{"compound": "bare GaSb(110) surface", "system": "reaction AsH3(g) → AsH2* + H* (dissociative adsorption; AsH2 goes to the Ga atom and H to the Sb atom) at two bonded surface atoms (bare Ga and bare Sb), lateral cell area of 1.58 nm²", "method": "transition-state theory on rev-vdW-DF2//r²SCAN+rVV10", "remark": "r2SCAN+rVV10 missed its lab check on barriers", "log10 of the rate of crossing the barrier in s⁻¹ (from the gas at 1 Torr, per free site, 400 °C)": -1.0, "log10 of the rate of crossing the barrier in s⁻¹ (from the gas at 1 Torr, per free site, 550 °C)": -0.2, "log10 of the rate of crossing the barrier in s⁻¹ (from the gas at 1 Torr, per free site, 700 °C)": 0.3, "log10 of the rate constant of crossing the barrier in s⁻¹ (from the adsorbed state, 400 °C)": 6.0, "log10 of the rate constant of crossing the barrier in s⁻¹ (from the adsorbed state, 550 °C)": 7.2, "log10 of the rate constant of crossing the barrier in s⁻¹ (from the adsorbed state, 700 °C)": 8.0}